{"compound": "Sr2MnCu3Ge4", "space_group": "C222", "method": "DFT (PBEsol)", "N(E) within ~0.4 eV of E_F [states/eV per atom]": 0.417, "spin polarisation in the vicinity of the Fermi level [%]": 14.10, "maximum local spin moment [μ_B]": 3.112}
{"compound": "TiAl3-type TaPd3", "method": "DFT-LDA", "N(E) within ~0.4 eV of E_F [states/eV per atom]": 0.408}
{"compound": "orthorhombic Zr3Ni4Si4", "space_group": "#71", "system": "neutral vacant zirconium site (12-fold site), calculated in a cell of 33 atoms", "method": "DFT (r2SCAN)", "N(E) within ~0.4 eV of E_F [states/eV per atom]": 0.486}
{"compound": "tetragonal La2Y4Sn3O2", "space_group": "#139", "method": "DFT (r2SCAN)", "remark": "doubtful: the average over energy may be far from the value at the Fermi level itself, and can even change the other way", "N(E) within ~0.4 eV of E_F [states/eV per atom]": 0.521}
{"compound": "Ca3Mg2Ga4", "space_group": "C2/m", "system": "neutral Ca vacancy (11-fold site), 27-atom cell", "method": "hybrid DFT (HSE06)", "N(E) within ~0.4 eV of E_F [states/eV per atom]": 0.354}
{"compound": "rhombohedral Ta2Co3Au2", "space_group": "#166", "method": "DFT (r2SCAN)", "remark": "doubtful: a missing or small moment may come from starting with too little spin, or none", "N(E) within ~0.4 eV of E_F [states/eV per atom]": 0.727}
{"compound": "monoclinic W2P3", "space_group": "#12", "method": "rev-vdW-DF2", "N(E) within ~0.4 eV of E_F [states/eV per atom]": 0.356}
{"compound": "B11 TiCu", "system": "substitutional manganese impurity at the titanium site, 1 of 16 replaced", "method": "r2SCAN+rVV10", "N(E) within ~0.4 eV of E_F [states/eV per atom]": 0.575, "spin polarisation in the vicinity of the Fermi level [%]": 7.18, "net spin magnetic moment per cell [μ_B]": 2.11, "maximum local spin moment [μ_B]": 3.689}
{"compound": "tetragonal Mo2NiAl5", "space_group": "#123", "system": "substitutional manganese impurity at the molybdenum site (next to 12 Al), 1 of 8 replaced", "method": "DFT (r2SCAN)", "remark": "doubtful: the cells may be in different spin or electronic states, so their differences needn't come from the stated change", "N(E) within ~0.4 eV of E_F [states/eV per atom]": 0.553, "net spin magnetic moment per cell [μ_B]": 4.673}
{"compound": "monoclinic HfNbS2Te2", "space_group": "#8", "method": "vdW-DF3-opt1", "remark": "doubtful: the average over energy may be far from the value at the Fermi level itself, and can even change the other way", "N(E) within ~0.4 eV of E_F [states/eV per atom]": 0.483}
{"compound": "rhombohedral Sc4AuZnGa2", "space_group": "#166", "system": "substitutional cadmium impurity at the zinc site, 1 of 4 replaced", "method": "r2SCAN+SOC", "N(E) within ~0.4 eV of E_F [states/eV per atom]": 0.622}
{"compound": "tetragonal Au2Cu2Sn", "space_group": "#127", "system": "substitutional antimony impurity at the tin site, 1 of 6 replaced", "method": "DFT (PBEsol)", "N(E) within ~0.4 eV of E_F [states/eV per atom]": 0.270}